Simulation summary

crystal & space group & case & functional & remark & result & measured \\
\hline
In$_2$Te$_5$O$_{13}$ & P-1 & - & r2SCAN+rVV10 & - & magnetic moment per atom 0.00 μB per atom & - \\
MgPd5Sb & P4/mmm & - & r2SCAN meta-GGA & - & crystal density 9.55 g/cm^3; energy relative to competing phases -6 meV/atom; cohesive energy per atom 4.04 eV atom⁻¹; N(E$_F$) 0.25 per eV per atom & - \\
HgSb2O6 & P-31m & - & HSE06 hybrid DFT & - & calculated E$_g$ 2.15 eV & - \\
Y$_3$Cu$_{11}$ & Immm & (011) facet & r2SCAN meta-GGA & - & specific surface energy 1.33 J m-2 & - \\
Sr$_2$CdAs$_2$ & Cmc2$_1$ & - & HSE06 hybrid DFT & - & calculated E$_g$ 1.25 eV & - \\
MgZn3Se4 & I-42m & (102) surface & r2SCAN meta-GGA & on (102), next to Se and Zn & r2SCAN activation energy for dissociation of adsorbed H$_2$ 1.38 eV; DFT-r2SCAN reaction barrier for H$_2$ dissociation starting from the free molecule and clean surface 1.258 eV; E$_{ads}$(dissociated H$_2$, adjacent fragments, r2SCAN) 1.21 eV; E$_{TS}$(H$_2$ dissociation, r²SCAN) 1.26 eV & - \\
Ti$_2$AsTe$_2$ & R-3m & - & optB86b-vdW & - & V/N 22.6 Å³ per atom & - \\
Y3Pt4Si4 & Immm & (103) surface & r2SCAN meta-GGA & - & specific surface energy 1.42 J m-2 & - \\
ilmenite-type ZnTiO$_3$ & R-3 & - & r2SCAN+U & - & formation energy per atom -2.67 eV atom⁻¹ & formation enthalpy = -309.1 kcal/mol (298 K) \\
ZnInAsSe & R3m & - & HSE06 hybrid DFT & - & hole Fermi surface complexity factor (HSE06) 1.4; smallest principal hole effective mass (HSE06) 0.20 m_0; HSE06 hole effective mass along the heaviest direction 2.11 m_0; smallest HSE06-calculated vertical energy distance from the hole band to the next band near the VB edge 0.20 eV; assured HSE06 complexity factor for holes 1.4; assured m*$_{DOS}$,h (HSE06) 0.35 m_0 & - \\
Nb$_5$Pd & Cmmm & - & r2SCAN meta-GGA & - & formation energy per atom -0.10 eV atom⁻¹ & - \\
L21 Co$_2$TiGe & - & double counting: fixed, kelvin: 600 & r2SCAN+DMFT at 600 K with a fixed double counting & - & spectral weight on magnetic ions normalised to the total at the poorer edge of the DMFT energy gap, assigned 0 if there is no gap or a broad band sets it 0.00 % & - \\
PtCu$_2$Zn & P4/mmm & - & r2SCAN meta-GGA & - & r.m.s. velocity on the Fermi surface 10.68 10⁵ m/s; intraband plasma frequency for a-axis polarisation 7.36 eV; unscreened plasma frequency along b 7.36 eV; plasma frequency ω$_p$ along c 4.89 eV & - \\
Ru$_3$Pd & Fm-3m & - & r2SCAN meta-GGA & - & calculated E$_g$ 0.00 eV & - \\
Bi8Zn16NbV7O48 & P1 & - & r2SCAN meta-GGA & - & magnetic moment per atom 0.00 μB per atom & - \\
Ti$_2$AlSb$_3$ & P-4m2 & (113) facet & r2SCAN meta-GGA & - & electron work function 4.44 eV & - \\